Simulation summary

ZrTe5 [Cm] was studied in r²SCAN (remark: signs depend on the cell's orientation), where its NLO coefficient d11 equals 986 pm/V, its NLO coefficient d31 equals 115 pm/V, its NLO coefficient d32 equals -80.3 pm/V, its NLO coefficient d13 equals 55.0 pm/V, its NLO coefficient d33 equals -5.51 pm/V and its NLO coefficient d12 equals 4.69 pm/V.

Within r2SCAN+U, monoclinic BaNi(SO<sub>4</sub>)<sub>2</sub> [C2/m, no. 12] is found to have a magnetic moment per atom of 0.0 μB/atom.

rhombohedral InZr<sub>2</sub>(PO<sub>4</sub>)<sub>3</sub> [R-3c, no. 167] was studied in r²SCAN, where its NN P–O separation equals 1.53 Å, its NN Zr–O separation equals 2.07 Å and its NN In–O separation equals 2.90 Å.

NbRuSb half-Heusler was studied in r²SCAN, where its average on-site IFC (Nb) equals 208 N/m, its average on-site IFC (Ru) equals 249 N/m and its average on-site IFC (Sb) equals 206 N/m.

Within r2SCAN + SOC, conduction-band electrons in orthorhombic Li<sub>4</sub>TiO<sub>4</sub> [Cmcm, no. 63] (remark: The electrons are so heavy that they may hop rather than move in bands, which the calculation assumes) is found to have an absolute Seebeck coefficient S(T = 900 K) at doping level N = 1e+18 cm⁻³ of -830 μV K⁻¹, an absolute Seebeck coefficient S(T = 900 K) at doping level N = 1e+19 cm⁻³ of -632 μV K⁻¹, an absolute Seebeck coefficient S(T = 900 K) at doping level N = 1e+20 cm⁻³ of -434 μV K⁻¹ and an absolute Seebeck coefficient S(T = 900 K) at doping level N = 1e+21 cm⁻³ of -233 μV K⁻¹.

monoclinic MoO(P<sub>2</sub>O<sub>7</sub>) [C2/m, no. 12] (evaluated at temperature T = 300 K) was studied in r2SCAN+rVV10, where its lattice thermal conductivity κ<sub>L</sub> of an individual 100 nm crystallite along the a axis equals 1.0 W/(m·K), its intragrain lattice thermal conductivity along b for a grain size of 100 nm equals 6.3 W/(m·K) and its lattice thermal conductivity along the c axis within a single 100 nm grain equals 4.5 W/(m·K).

orthorhombic KHg(CN)<sub>2</sub>I [Cmcm, no. 63] was studied in r2SCAN+rVV10 and r2SCAN, where its strongest infrared line wavenumber equals 145 cm⁻¹, its integrated intensity of the strongest infrared absorption band equals 81.5 km/mol, its combined IR intensity of all vibrational modes equals 527 km/mol and its highest longitudinal-optic (LO) polar mode frequency equals 2238 cm⁻¹.

Within r2SCAN+U, monoclinic Ca<sub>5</sub>VO<sub>6</sub> [C2/m, no. 12] is found to have a square root of the a-axis mean-square displacement of O at 298 K of 0.075 Å, a square root of the b-axis mean-square displacement of O at 298 K of 0.075 Å and an rms thermal displacement of O atoms parallel to c at 298 K of 0.075 Å.

Within HSE06 + SOC, rhombohedral BiInSe<sub>2</sub> [R3m, no. 160] is found to have a n<sub>i</sub>(300 K) of 9.4e+16 per cm³, a n<sub>i</sub>(600 K) of 1.9e+18 per cm³ and a n<sub>i</sub>(900 K) of 9.5e+18 per cm³.

Within HSE06 + SOC, TaIrSi [Pnma] is found to have a n<sub>i</sub>(300 K) of 6e+20 per cm³, a n<sub>i</sub>(600 K) of 6.8e+20 per cm³ and a n<sub>i</sub>(900 K) of 7.9e+20 per cm³.

Within r²SCAN, TmCuS2 [Pnma] is found to have a specific heat at constant volume at 298 K of 0.312 kJ/(kg K).

Within r2SCAN + SOC, monoclinic K<sub>2</sub>Hg<sub>3</sub>Ge<sub>2</sub>S<sub>8</sub> [C2, no. 5] is found to have an intrinsic σ/τ along the most conductive axis at 900 K of 0.00010 ×10¹⁸ per Ω m s, a σ<sub>2</sub>/τ (undoped, 900 K) of 7.9e-05 ×10¹⁸ per Ω m s and an undoped electrical conductivity over relaxation time along the third principal axis at 900 K of 4.9e-05 ×10¹⁸ per Ω m s.

Within r2SCAN + SOC, conduction-band electrons in hexagonal ordered W<sub>0.5</sub>Mo<sub>0.5</sub>Se<sub>2</sub> [P-6m2, no. 187] (remark: The undoped crystal's own electrons and holes change the coefficient by 10 μV/K or more up to 10¹⁸ per cm³ at 900 K, and the second set's often at heavier doping and lower temperature too. Those values hang on the gap, and on giving electrons and holes the same relaxation time. r2SCAN usually makes a gap too narrow. HSE06 gives these bands a gap of 1.27 eV) is found to have an absolute Seebeck coefficient S(T = 900 K) at doping level N = 1e+18 cm⁻³ of -469 μV K⁻¹, an absolute Seebeck coefficient S(T = 900 K) at doping level N = 1e+19 cm⁻³ of -543 μV K⁻¹, an absolute Seebeck coefficient S(T = 900 K) at doping level N = 1e+20 cm⁻³ of -351 μV K⁻¹ and an absolute Seebeck coefficient S(T = 900 K) at doping level N = 1e+21 cm⁻³ of -161 μV K⁻¹.

Within r2SCAN+rVV10, MoTe2 [P21/m] (at 300 K) is found to have a cubic-to-harmonic force ratio in percent at classical thermal displacements of 15, a four-phonon percentage of the total scattering rate of heat-carrying phonons of 3 and a percentage of lattice thermal conductivity from wave-like tunnelling of 1.

Within r²SCAN, rhombohedral ErAl<sub>3</sub>(BO<sub>3</sub>)<sub>4</sub> [R32, no. 155] (remark: signs depend on the cell's orientation) is found to have a Pockels coefficient r<sub>11</sub> of -1.35 pm/V and a Pockels coefficient r<sub>41</sub> of -0.11 pm/V.

Within r2SCAN + SOC, orthorhombic Cu<sub>3</sub>VTe<sub>2</sub>Se<sub>2</sub> [Cmm2, no. 35] (remark: The undoped crystal's own electrons and holes change the coefficient by 10 μV/K or more up to 10¹⁸ per cm³ at 600 K and up to 10¹⁹ at 900 K, and the second set's often at heavier doping and lower temperature too. Those values hang on the gap, and on giving electrons and holes the same relaxation time. r2SCAN usually makes a gap too narrow) is found to have a n<sub>i</sub>(600 K) of 2.6e+17 per cm³ and a n<sub>i</sub>(900 K) of 5.2e+18 per cm³.

Free holes in monoclinic SrGa<sub>2</sub>O<sub>4</sub> [P2<sub>1</sub>/c, no. 14] was studied in HSE06 + SOC (remark: The holes are so heavy that they may hop rather than move in bands, which the calculation assumes), where its absolute Seebeck coefficient S(T = 900 K) at doping level N = 1e+18 cm⁻³ equals 769 μV K⁻¹, its absolute Seebeck coefficient S(T = 900 K) at doping level N = 1e+19 cm⁻³ equals 571 μV K⁻¹, its absolute Seebeck coefficient S(T = 900 K) at doping level N = 1e+20 cm⁻³ equals 372 μV K⁻¹ and its absolute Seebeck coefficient S(T = 900 K) at doping level N = 1e+21 cm⁻³ equals 170 μV K⁻¹.

Within r2SCAN+U, CaW(PO4)2 [C2/m] (remark: has imaginary modes) is found to have a wavenumber of the most imaginary phonon mode of -211 cm⁻¹, a maximum phonon wavenumber of 1224 cm⁻¹ and a frequency of the uppermost LO branch as q → 0 of 1224 cm⁻¹.

Within r2SCAN+rVV10, hexagonal BiTeCl [P6<sub>3</sub>mc, no. 186] (evaluated at temperature T = 600 K) is found to have a phononic part of the thermal conductivity of 1.2 W/(m·K), an isotopically pure lattice thermal conductivity of 1.2 W/(m·K), a polycrystalline lattice thermal conductivity (100 nm grain size) of 0.93 W/(m·K), a phononic thermal diffusivity of 0.94 mm²/s, a C<sub>V</sub> of 1.25 MJ/(m³ K) and a heat-capacity-weighted anharmonic linewidth (% of frequency) of 6.4.

Within r²SCAN, tetragonal Zr<sub>2</sub>Nb<sub>2</sub>Rh [I4/mmm, no. 139] is found to have an energy of the highest-frequency phonon mode of 28 meV.

hexagonal ZrTe [P-6m2, no. 187] was studied in r2SCAN + SOC (remark: The undoped crystal's own electrons and holes change the coefficient by 10 μV/K or more up to 10²⁰ per cm³ at 300 K, up to 10²⁰ at 600 K and up to 10²¹ at 900 K, and the second set's often at heavier doping and lower temperature too. Those values hang on the overlap, and on giving electrons and holes the same relaxation time. r2SCAN can close a real gap. HSE06 gives these bands no gap), where its intrinsic electrical conductivity divided by the relaxation time at 300 K equals 19 ×10¹⁸ per Ω m s, its intrinsic electrical conductivity divided by the relaxation time at 600 K equals 24 ×10¹⁸ per Ω m s and its intrinsic electrical conductivity divided by the relaxation time at 900 K equals 31 ×10¹⁸ per Ω m s.

orthorhombic Na<sub>2</sub>GeO<sub>3</sub> [Cmc2<sub>1</sub>, no. 36] was studied in r²SCAN, where its square root of the a-axis mean-square displacement of O at 298 K equals 0.104 Å, its square root of the b-axis mean-square displacement of O at 298 K equals 0.103 Å and its rms thermal displacement of O atoms parallel to c at 298 K equals 0.101 Å.

Within r2SCAN+rVV10, BaAl2Te4 [P4/nbm] (at 600 K) is found to have an a-axis lattice thermal conductivity of 0.77 W/(m·K), a κ<sub>ph</sub> ∥ b of 0.77 W/(m·K) and a LTC along the c-axis of 1.5 W/(m·K).

Within r²SCAN, SrLaScO4 [Cmc21] is found to have a refractive index for light polarized along the a axis of 2.028, a refractive index for light polarized along the b axis of 2.066 and a n (E ∥ c) of 2.064.